Simulation summary

At the r²SCAN-D4//ωB97X-D3(BJ) level, the gas-phase proton-transfer reaction InCl$_3$ + HBr → InBrCl$_2$ + HCl shows an enthalpy of reaction at 298 K of -18.3 kJ/mol. According to binary-encounter-Bethe (BEB) theory on G0W0 levels//ωB97X-D3(BJ), gaseous WO(OMe)2 (name: dimethoxooxotungsten) (remark: not checked against measurements) has a ⟨σ$_{ion}$ v⟩ for Maxwellian electrons at kT_e = 2 eV of 9.3e-16 m³/s, a ⟨σ$_{ion}$ v⟩ for Maxwellian electrons at kT_e = 3 eV of 5.1e-15 m³/s, a ⟨σ$_{ion}$ v⟩ for Maxwellian electrons at kT_e = 5 eV of 2.6e-14 m³/s and a ⟨σ$_{ion}$ v⟩ for Maxwellian electrons at kT_e = 10 eV of 1.2e-13 m³/s. At the r2SCAN level, an O atom (bonded to 4 In; 2.58 Å from the defect) at interstitial H (charge -1; as a hydroxyl; nearest metals In at 2.5 Å, In at 2.7 Å, In at 2.9 Å, In at 2.9 Å and In at 3.1 Å) in amorphous In2O3 (remark: such values missed their lab check; a learned potential made the glass; the structure isn't a minimum in HSE06; it may ionize in a larger cell; metals trap two of the electrons, and in HSE06 such forms are almost never as stable as charge +1) shows a ¹⁷O quadrupole coupling constant (C_Q) of 4.02 MHz and a quadrupolar asymmetry parameter η$_Q$ of 0.67. At the rev-vdW-DF2 level, SiH2I2 adsorbed on Ru/Si-terminated CsCl-type RuSi(110) precovered with 5.1 I per nm² (0.97 nm² cell) (remark: this method missed its lab check on clean surfaces; it may split as it lands; it binds differently on the clean surface) shows a ΔΔE_ads vs. clean surface (positive = weaker binding) of 1.35 eV. At the HISS level, C on O's site with added H near the interface of amorphous Al2O3 on β-Ga2O3(-201) (0.8 Å into the β-Ga2O3 from interface 1) (remark: one site in one model; a metastable level in HSE06; the passivant doesn't stay bonded at the defect; the defect moves or rebonds away from this site; an unsure charge correction; the same calculation in HSE06 missed its lab check) shows a (+7/+6) charge-state transition level above the valence-band edge of β-Ga$_2$O$_3$ of 4.60 eV. According to HSE06 ΔSCF on r²SCAN+rVV10 geometries, a surface Hf atom (bonded to 5 O, and to N of the adsorbate; 0.6 Å below the adsorbate-free surface's top heavy atom; one of 2 alike) beside reacted Ta(NMe2)5 (split into C8H24N4Ta (on Hf and O) and C2H6N (on Hf)) on clean monoclinic HfO$_2$(001) surface (coverage 0.95 per nm²) (remark: its lab check passed, but had no case like this; the surface is metastable, as it has a lower form; includes a rearrangement of the slab; its calibration, in a metal, may not carry over; other products may be lower; less sure for a transition metal in a compound) has a Hf 4f7/2 BE (vs. E$_{vac}$ of the adsorbate-free surface, one-point calibration to experiment) of 21.61 eV. At the LAK on r²SCAN geometries level, an O atom (bonded to 2 In and 1 Ga; 2.75 Å from the defect) at an O vacancy holding two H (charge 0; as two H on metals; the missing O was bonded to 2 In and 1 Ga; nearest metals Ga at 1.9 Å, Ga at 2.7 Å, In at 2.9 Å, Ga at 3.2 Å and In at 3.3 Å) in amorphous In-Ga oxide (In:Ga = 1:2) (remark: such values missed their lab check; a learned potential made the glass) shows a ¹⁷O quadrupole coupling constant (C_Q) of 5.40 MHz. At the r²SCAN + transition-state theory level, H interstitial defect in a-In-Ga-Sn-Zn-O (In:Ga:Sn:Zn = 2:1:1:2 at.) (145-atom sample no. 3) (remark: a learned potential made the glass; not checked against measurements) shows a ratio of proton to deuteron diffusion coefficients at 100 °C of 2.6, a ratio of proton to deuteron diffusion coefficients at 200 °C of 1.9, a ratio of proton to deuteron diffusion coefficients at 300 °C of 1.7 and a ratio of proton to deuteron diffusion coefficients at 400 °C of 1.6. According to r²SCAN with half a core hole, an O atom (neighbours In at 2.13 Å (which has 5 O), In at 2.14 Å (5 O), In at 2.29 Å (5 O), In at 2.29 Å (5 O); 2.79 Å from the defect) at an O vacancy (charge +2; the missing O was bonded to 3 In and 1 Zn; nearest metals In at 2.0 Å, Zn at 2.2 Å, In at 2.2 Å, In at 2.9 Å and Zn at 3.1 Å) in amorphous multicomponent oxide with In, Ga and Zn cations in a mole ratio of 10:1:1 (1 eV broadening, energy scale calibrated to ZnO's measured peak) (remark: not checked against measurements; a learned potential made the glass; includes a lasting rearrangement of the glass) has an O K-edge XAS peak cross-section (1st of 3 peaks) of 1.18 Mb, a peak absorption cross section at the oxygen K edge (2nd peak out of 3) of 1.07 Mb and an O K-edge XANES intensity at the top of peak 3 of 3 (as a cross section) of 0.54 Mb. At the binary-encounter-Bethe (BEB) theory on G0W0 levels//ωB97X-D3(BJ) level, gaseous ZrHCl (name: chlorohydridozirconium) (remark: not checked against measurements) shows a ⟨σ$_{ion}$ v⟩ for Maxwellian electrons at kT_e = 2 eV of 9.5e-16 m³/s, a ⟨σ$_{ion}$ v⟩ for Maxwellian electrons at kT_e = 3 eV of 5.2e-15 m³/s, a ⟨σ$_{ion}$ v⟩ for Maxwellian electrons at kT_e = 5 eV of 2.4e-14 m³/s and a ⟨σ$_{ion}$ v⟩ for Maxwellian electrons at kT_e = 10 eV of 9.5e-14 m³/s. At the PBEsol on r²SCAN geometries level, tungsten diffusion by exchange with a vacancy in AlSc (Pm-3m) (starting from W on Sc's site and a vacancy of Sc, whose lowest pair has W moved to Al's site) (remark: the same calculation in r2SCAN missed its lab check) shows an extrinsic diffusion activation energy (fixed vacancy concentration) of 1.28 eV. At the DD-PBE0 on HSE06 geometries level, B on Al's site next to C on N's site in wurtzite AlN (P63mc) (charge +2, spin 1/2, about Cs symmetry, nucleus: C with 1 N at 1.53 Å, 1 B at 1.54 Å and 2 Al at 2.33 Å, part of the defect and with the most spin) shows a ¹³C isotropic hyperfine parameter a$_{iso}$ of 68.7 MHz, a b(¹³C) (where A∥ = a + 2b) of 59.4 MHz and a Voronoi spin population of the atom of 0.629 electrons. According to r2SCAN, lithium substituting for molybdenum (LiMo) in MoP (P-6m2) (rich limits set by the pure elements or spontaneous vacancies, ignoring other compounds) (remark: not checked against measurements) has a defect formation energy of dissolved Li, Mo-rich chemical potentials, bulk Li reference of 1.08 eV and a defect formation energy of dissolved Li, P-rich chemical potentials, bulk Li reference of -0.34 eV. At the LC-ωPBE-D3(BJ)/SMD//B3LYP-D4 level, neutral aqueous hydrolysis of Si(OSiH$_3$)(OH)$_2$–OSiH$_3$ (a cluster mimicking SiO$_2$) at the Si–O bond (6 further explicit waters, in pure water, associative path) (remark: this method missed its lab check; the change with temperature is unreliable) shows a base-10 logarithm of the per-bond Eyring rate (s⁻¹) in neat water at 80 °C of 0.1 and a base-10 logarithm of the per-bond Eyring rate (s⁻¹) in neat water at 160 °C of 0.4. According to r²SCAN+rVV10, the etch step (*Si)3Si(CH3) + HCl(g) → (*Si)3SiCl + CH4(g) (HCl replacing CH3) on Si(111):CH$_3$ (one CH$_3$ bound to each first-layer Si) (1.15 nm² cell) (remark: not checked against measurements) has a pre-reaction adsorption energy (negative = favorable) of -0.15 eV, an energy of reaction for infinitely separated reactants and products of -1.30 eV, an energy of reaction from infinitely separated reactants to surface-bound products prior to desorption of -1.40 eV and a desorption energy E$_{des}$ of the volatile product of 0.10 eV. At the ωB97M-V/SMD//B3LYP-D4 with no outer waters and a literature proton hydration energy level, the aqueous half-reaction [Ti(NH3)(H2O)6]⁴⁺ + e⁻ ⇌ [Ti(NH3)(H2O)5]³⁺ + H2O (remark: this method missed its lab check; the method's mean absolute error on like measurements is 0.49 V) shows a standard reduction potential E° versus the standard hydrogen electrode of 2.45 V. According to HISS, a Ga vacancy near the SiO$_2$ interface on both polar faces of GaN (3.3 Å into the GaN from interface 1, the Ga face, (0001), of GaN against SiO2, at a site bonded to 4 N) (remark: one site in one model; a metastable level in HSE06; a broken-symmetry spin state; the same calculation in HSE06 missed its lab check) has a Fermi level position above the GaN VBM where the stable charge state changes between +1 and 0 of 0.98 eV. At the HSE06-D3(BJ)//r²SCAN+rVV10 level, the ligand transfer O* + COCl2 → O-COCl* + Cl*, which hands Cl to a top Al atom (originally bonded to 3 O) on bare amorphous Al2O3 (1.11 nm² cell) (remark: not checked against measurements; a higher saddle may lie on the way; one patch of a glass that a learned potential made; the ligand ends on another atom; the saddle covers only a later part of the step) shows a forward activation barrier starting from the adsorbed reactant of 0.61 eV and a transition-state energy vs. reactants at infinite separation of -1.04 eV. According to PBEsol, a kink in the B step (close-packed, with a triangular microfacet) on the (111) surface of Al (Fm-3m) (unreconstructed, from the vicinal (17 19 9) surface with kinks 12.8 Å apart and terraces 8.2 Å wide, mean over the Al atoms with 9 neighbours within 3.41 Å) has an atomic shift from the bulk-truncated position perpendicular to the vicinal plane (positive toward the vacuum) of 0.00 Å and an average bond length change relative to bulk of -0.7 %. According to RPBE on r²SCAN+rVV10 geometries, one V adatom on free-standing monolayer 1T-PtSe$_2$ with one Pt vacancy (remark: not checked against measurements; the top is a crossing of two electronic states; a trap on the path costs more to leave; from below, a trap on the path costs more to leave; assumes that the spin changes freely; leaving the opening costs more) has an E$_a$ for penetration of the sheet from above, from the landing site of 0.09 eV and a through-sheet diffusion barrier from below, starting at the landing site of 1.33 eV. At the level of a mean-field microkinetic model on optB88-vdW//rev-vdW-DF2 (worse than guessing on published processes), thermal ALD of TiSi2 on Si-terminated C54-TiSi2(111) from Ti(CH3CH(CH3)O)4, then SiH4, then H2 (doses: 10 Pa for 2 s then 100 Pa for 10 s then 100 Pa for 10 s, with 5 s purges) (remark: this model missed its lab check; the model has no sink for the precursor's carbon, so any that stays limits growth; saturation is unsure, as dense layers rebuild the surface; no growth of TiSi2, with solid SiC favoured; that may be false, as this functional puts deposition too far uphill; not yet steady) shows a net Si deposition per ALD cycle at 100 °C of 0.0072 atoms/nm². At the r²SCAN ΔSCF level, Ti on Hf's site next to interstitial H in HfSiO4 (I41/amd) (charge +1, atom: Ti with 8 O at 1.91 to 2.33 Å, part of the defect) (remark: such values missed their lab check, which had only other elements) shows a Ti 2p XPS chemical shift vs. Ti on the Hf site (q = 0) of 0.35 eV, an initial-state component of the Ti 2p XPS chemical shift, referenced to titanium substituting for hafnium in the 0 charge state of 0.36 eV and a final-state screening term in ΔE$_B$(Ti 2p) relative to Ti_Hf(q = 0) of -0.01 eV. According to r²SCAN+rVV10, a short-circuited Al(111)/wurtzite Al$_{0.67}$Sc$_{0.33}$N(0001)/Al(111) capacitor (8 cation planes thick, ordered alloy with zigzag chains of the rarer cation, fcc Al strained to fit the film, abrupt single-domain model, polarized from bottom to top, with one N vacancy in the outermost layer at the top interface, one per 55 Å², neutral cell, planes counted from the interface that the polarization points away from) (remark: not checked against measurements; an electrode reconstructed) has a N(E$_F$) in cation plane 7 of 0.013 per eV per cation and a N(E$_F$) in cation plane 8 of 0.085 per eV per cation. According to r²SCAN molecular dynamics, the recoil ejection of WH from the surface of surface obtained by adding 4.7 H atoms per nm² to bare W(110) (kick along the outward normal to the group WH as a whole with ligands that it shared with its neighbours, which has 10 W-W, 1 W-H and 2 H-W bonds to the surface and whose W lies 1.11 Å below the highest atom, 0.85 nm² cell at 0 K, one trajectory after a recoil of 11.4 eV, the departing fragment being the kicked atoms with any ligands that hung on them, less any that have broken away) has a rise of the departing fragment at a time of 16.19 fs of 0.55 Å, a rise of the departing fragment at a time of 31.59 fs of 1.02 Å, a rise of the departing fragment at a time of 48.84 fs of 1.50 Å, a rise of the departing fragment at a time of 70.84 fs of 2.04 Å, a rise of the departing fragment at a time of 95.04 fs of 2.52 Å and a rise of the departing fragment at a time of 125.43 fs of 3.01 Å. At the RPBE on rescaled r²SCAN geometries level, chlorine in an interstitial position (Cl$_{i}$) in MoN (Pnma) (most stable site, Cl taken from HCl with release of H2) (remark: not checked against measurements; the defect's cell may have distorted, which slightly raises its energy; the small cell strains the interstitial, raising its energy) shows an energy of solution ΔE$_{sol}$ (ZPE not included) of 6.90 eV and a solution energy E$_{sol}$ with r²SCAN ZPE of 6.93 eV. At the HSE06 level, cadmium at a substitutional site (CdC) in C (Fd-3m) (charge -1, spin 1/2, about C3v symmetry, nucleus: C with 4 C at 1.52 to 1.55 Å, 5.38 Å from the atom with the most spin, mean of 3 alike) shows a ¹³C isotropic hyperfine parameter a$_{iso}$ of 9.28 MHz, a b(¹³C) (where A∥ = a + 2b) of 1.25 MHz, a Voronoi spin population of the atom of 0.009 electrons, a s-orbital spin population in the atom's PAW sphere of 0.002 electrons and a p-orbital spin population in the atom's PAW sphere of 0.005 electrons. At the HSE06 ΔSCF on r²SCAN+rVV10 geometries level, an O atom (in C12H9Co2O6; bonded to C, and to Si of the surface; O-C 1.32 Å, O-surface Si 1.69 Å; one of 2 alike) of reacted dicobalt hexacarbonyl tert-butylacetylene (split into C12H9Co2O6 (on N and Si) and H (on N)) on bare β-Si3N4(0001) (coverage 0.67 per nm²) (remark: its lab check passed, but had no case like this; the surface is metastable, as it has a lower form; other products may be lower) shows an O 1s BE (vs. E$_{vac}$ of the adsorbate-free surface, one-point calibration to experiment) of 537.77 eV. At the r2SCAN level, a Ga atom (bonded to 4 O; 3.41 Å from the defect) at an O vacancy holding one H (charge -1; as H on metal; the missing O was bonded to 1 In, 1 Ga and 1 Zn; nearest metals Zn at 2.2 Å, Ga at 2.2 Å, In at 2.5 Å, Ga at 2.8 Å and Zn at 3.1 Å) in amorphous multicomponent oxide with In, Ga and Zn cations in a mole ratio of 1:4:1 (remark: not checked against measurements; a learned potential made the glass; it may ionize in a larger cell; metals trap two of the electrons, and in HSE06 such forms are almost never as stable as charge +1; without the cell's charged background, about 0.2 eV higher per unit of positive charge; with the core hole its sign may differ) shows a Ga 1s BE shift (initial state only) vs. mean Ga BE of the defect-free film of 0.47 eV and an initial-state Ga 1s core-level binding energy shift relative to the same atom in the defect-free structure of 0.08 eV. At the PBE0-D3(BJ)/SMD//B3LYP-D4 level, the aqueous cleavage of the Ge-O bond of Ge(OH)3-OGe(OH)3 (a cluster model of GeO2) by OH⁻ (4 further explicit waters, etchant at 1 mol/L, associative path) (remark: this method missed its lab check) shows a relative Gibbs energy of the pre-reactive complex (25 °C, separated reactants as zero) of -31.0 kJ/mol, a ΔG at 25 °C from the separated reactants to the first transition state (Ge–O bond formation with hydrogen transfer) of -12.2 kJ/mol, a free energy of the adduct intermediate relative to the isolated reactants at 25 °C of -28.1 kJ/mol, a Gibbs energy of the Ge–O cleavage transition state (TS2) at 25 °C measured from the reactants at infinite separation of 1.9 kJ/mol and a Gibbs free energy of the product complex relative to the separated reactants at 25 °C of -29.7 kJ/mol. According to ωB97M-V/SMD//B3LYP-D4, the aqueous cleavage of the Hf-O bond of Hf(OH)3-OHf(OH)3 (a cluster model of HfO2) by HF2⁻ (6 further explicit waters, etchant at 1 mol/L, a path on which the metal first binds the new group) (remark: this method missed its lab check; includes the metal's uptake of water; the metal may hold too few waters; forms with a further bridge, which can be much lower, were left out) has a Gibbs free energy of the product complex relative to the separated reactants at 25 °C of -178.4 kJ/mol. According to rev-vdW-DF2, Si$_2$Cl$_6$ adsorbed on Ni/Si-terminated NiSi(111) precovered with 1.9 Me-amd per nm² (1.54 nm² cell, Me-amd: N,N'-dimethylacetamidinate) (remark: this method missed its lab check on clean surfaces; the search may have missed a lower arrangement of the layer) has an adsorption energy, with more negative values meaning stronger binding of -0.67 eV. According to HSE06, the aluminum-magnesium pair (AlGa–MgGa) in wurtzite GaN (charge 0, spin 1/2, about C1 symmetry, nucleus: Al with 4 N at 1.85 to 1.91 Å, part of the defect, 3.8 Å from the atom with the most spin) (remark: may not be the lowest state of this charge; not fully relaxed; the cell is far too small for this state; the isotropic part lacks core polarization) has an isotropic component of the aluminum-27 hyperfine interaction of -4.21 MHz and a ²⁷Al anisotropic hyperfine constant b (A∥ = a + 2b) of 0.06 MHz.